Computed values

At the GFN1-xTB (tight binding) level, SiC [C2/m, No. 12] (-1.2% uniaxial strain along [100]) shows an energy relative to the unstrained structure of 1.819 meV/atom and a uniaxial stress σ (positive in tension) of -4.221 GPa. According to r²SCAN-L, wurtzite MgSe [P63mc] (+3.6% biaxial strain in the (11-20) plane) has an energy relative to the unstrained structure of 16.64 meV/atom and a mean in-plane normal stress in the tension-positive convention of 2.870 GPa. At the PBEsol0 level, Pb2Sn2SeTe3 [R3m] (+1% biaxial strain in the (0001) plane) shows an energy relative to the unstrained structure of 1.245 meV/atom and a mean in-plane normal stress in the tension-positive convention of 0.629 GPa. At the PET-OMat-S (machine-learned potential) level, Al2GaN3 [I4/mmm, No. 139] (-2.4% biaxial strain in the (001) plane) shows an energy relative to the unstrained structure of 14.31 meV/atom and a mean in-plane normal stress in the tension-positive convention of -11.49 GPa. At the PET-OMAD-S (machine-learned potential) level, GaAl5P5As [Cm] (-1% biaxial strain in the (001) plane) shows an energy relative to the unstrained structure of 2.110 meV/atom and a mean in-plane normal stress in the tension-positive convention of -1.635 GPa. According to rVV10, LaH2I [R-3m, No. 166] (+4.5% shear strain between [11-20] and [1-100]) has an energy relative to the unstrained structure of 4.656 meV/atom and a shearing stress of 1.577 GPa. At the PET-OMat-S+D3(BJ) (machine-learned potential) level, InSbS3 [Cmc21, No. 36] (-2.4% uniaxial strain along [010]) shows an energy relative to the unstrained structure of 1.806 meV/atom and a uniaxial stress σ (positive in tension) of -1.064 GPa. At the CHGNet 0.3.0 (machine-learned potential) level, WAs2 [C2/m, No. 12] (-0.5% biaxial strain in the (001) plane) shows an energy relative to the unstrained structure of 0.333 meV/atom and a mean in-plane normal stress in the tension-positive convention of -0.565 GPa. At the PBEsol+D3(BJ) level, TeSe2 [C2/m] (-3% biaxial strain in the (100) plane) shows an energy relative to the unstrained structure of 13.75 meV/atom and a mean in-plane normal stress in the tension-positive convention of -2.421 GPa. At the PBEsol level, Cu2Al2S3Te [C2] (+0.75% biaxial strain in the (100) plane) shows an energy relative to the unstrained structure of 0.595 meV/atom and a mean in-plane normal stress in the tension-positive convention of 0.633 GPa. According to PET-OMat-S+D3(BJ) (machine-learned potential), C [Fd-3m] (-3% biaxial strain in the (110) plane) has an energy relative to the unstrained structure of 40.70 meV/atom and a mean in-plane normal stress in the tension-positive convention of -40.85 GPa. According to r²SCAN+rVV10, Sn2Pb3SeTe4 [I4mm, No. 107] (+2.4% uniaxial strain along [100]) has an energy relative to the unstrained structure of 3.026 meV/atom and a uniaxial stress σ (positive in tension) of 1.246 GPa.